Calculated properties

rVV10 gives a 2D form of orthorhombic bismuth telluride [Pnma, No. 62] (thickness 1 layer) (remark: doubtful) an electron effective mass of 0.12 m₀.
r²SCAN gives the monoclinic Mo5 Sc1 (100) surface [C2/m, No. 12] (4.8 Å slab) an average nearest-neighbour interatomic distance of 2.582 angstrom, a film thickness t from the outermost nuclear positions of 3.117 angstrom and a closest atom–atom distance of 2.496 angstrom.
MGGAC gives a neutral O interstitial in CuPbAsO4 [P-1] (28-atom cell) a total spin magnetic moment of the cell of 1.998 μ_B and a maximum spin magnetic moment on a single atom of 0.629 μ_B.
PET-OMat-S+D3(BJ) (machine-learned potential) predicts that orthorhombic Be1 Mg6 S8 Zn1 [Amm2, No. 38] has a transverse sound velocity v<sub>t</sub> of the polycrystalline aggregate of 3.107 km/s and a Debye temperature Θ<sub>D</sub> from the average sound velocity of 378.4 K.
r²SCAN gives the (010) surface of Hg3Se2Te [Cc] (13.3 Å film) a surface energy γ of 0.15 J/m^2.
PET-OMAD-S (machine-learned potential) gives Zr2In [P63/mmc] a Voigt–Reuss–Hill shear modulus of 45.20 GPa, a Hill-averaged Young's modulus of 118.0 GPa, an elastic stiffness c11 of 169.0 GPa, an elastic stiffness c12 of 93.51 GPa, an elastic stiffness c13 of 45.83 GPa and an elastic stiffness c33 of 199.5 GPa.
PBEsol predicts that the trigonal Ag1 Cu2 In2 Ni1 (11-20) surface [P3m1, No. 156] (8.8 Å slab) has a surface energy γ of 1.04 J/m^2.
r²SCAN predicts that Sr substituting for Ca in Ca2Pd3Bi [R-3m] (25% Sr) has an electronic density of states near the Fermi level (within about 0.4 eV) of 0.430 states/eV per atom.
HSE06 predicts that tetragonal Au2 C1 N1 Rh2 Sr4 [I4/mmm, No. 139] has an incompressibility of 68 GPa.
r²SCAN predicts that the monoclinic Al2 Ge1 Mg1 O6 (001) surface [C2/c, No. 15] (10.0 Å slab) (remark: doubtful: it includes the strain energy of another functional's geometry) has a surface energy γ of 1.15 J/m^2.
MACE-MPA-0 (machine-learned potential) gives a neutral vanadium vacancy defect (site 1 of 2) in trigonal C3 Nb3 Ta1 V2 [P3m1, No. 156] (36-atom cell, chemical potentials of the pure elements) a defect formation energy of 3.83 eV.
HSE06 gives the neutral Re self-interstitial in trigonal Ac1 Mg1 O6 Re1 [P312, No. 149] (simulation box of 27 atoms) a calculated HOMO-LUMO gap of 1.274 eV, a total spin magnetic moment of the cell of 1 μ_B and a maximum spin magnetic moment on a single atom of 1.540 μ_B.
r2SCAN+D3(BJ)-ATM predicts that Ga substituting for In in Sr2Pt4Zn3In [P-4m2] (1 in 4) has an electronic density of states near the Fermi level (within about 0.4 eV) of 0.336 states/eV per atom.
PET-OMat-S (machine-learned potential) predicts that the (10-10) surface of Nb2NiAl3 [P63/mmc] (8.9 Å film) has a surface energy γ of 1.95 J/m^2.
r2SCAN+D3(BJ)-ATM gives P incorporated on the S sublattice in orthorhombic Mg3 S2 Se1 [Immm, No. 71] (1-in-18 replacement) a calculated HOMO-LUMO gap of 0.000 eV.
HSE12s predicts that LaVN2 [P3121] has an electronic density of states near the Fermi level (within about 0.4 eV) of 0.453 states/eV per atom.
HSE06 predicts that a neutral Te vacancy (site 6 of 6) in BeHg2Te3 [P3m1] (36-atom cell) (remark: doubtful) has a calculated largest eigenvalue gap in the neighborhood of the Fermi level of 0.455 eV.
HSE06 gives the (111) surface of Tl2PtCl6 [Fm-3m] (16.8 Å film) a surface energy γ of 0.05 J/m^2.
PBEsol predicts that a neutral Zr vacancy in Hf2Zr3Sb3 [P63/mcm] (32-atom cell, from the pure elements) has a defect formation energy of 1.26 eV.
PBEsol gives monoclinic Co5 Ni1 [Pm, No. 6] (remark: doubtful: it relaxed to a cell whose proportions differ from the given one's by over 8%) a magnetic moment per atom of 1.41 Bohr magnetons per atom.
HSE06+D3 predicts that a 2D form of monoclinic Sb6 Se1 Te8 [C2/m, No. 12] (2-layer stack) has an energy of cleavage of 0.26 J/m^2.
r²SCAN gives Pt incorporated on the Au sublattice (14-fold site) in rhombohedral Au4 Ca3 Sn1 [R-3m, No. 166] (1-in-16 replacement) a lattice parameter a of 5.002 angstrom, a c of 24.91 angstrom, an average nearest-neighbor distance at the 14-coordinate dopant site of 3.278 angstrom and a per-atom volume change ΔV/V<sub>0</sub> of -0.415 %.
r2SCAN+rVV10 predicts that Cr incorporated on the Pt sublattice in Cu3Au-type PtCu<sub>3</sub> (1-in-8 replacement) has a spin polarization near E<sub>F</sub> of 6.49 %, a total spin magnetic moment of the cell of 4.599 μ_B and a maximum spin magnetic moment on a single atom of 3.605 μ_B.
vdW-DF3-opt1 gives S substituting for Se (site 2 of 5) in Cd5ZnSe5Te [P1] (1 in 10) (remark: doubtful: it includes the strain energy of another functional's geometry) a substitution energy of -0.25 eV.